First-principles data

Compound; Case; Functional; Transition level above valence band (+1/0) [eV]; Transition level above valence band (0/-1) [eV]; Transition level above valence band (-1/-3) [eV]
m-HfO2; lutetium–tin defect pair (Lu(Hf)–Sn(Hf)); PBE0; 0.65; 0.94; 5.14